Computed values

| Crystal | Symmetry | Method | Result |
|---|---|---|---|
| V2FeB2 | P4/mbm, #127 | r²SCAN | largest atomic moment 2.11 μB; magnetisation 0.00 T; size of the spin polarisation at Fermi level 0.00 %; lead of parallel spins over the best other order -44 meV per magnetic atom |
| TlFeO3 | Pnma, #62 | r2SCAN+U | net moment 0.00 μB/atom |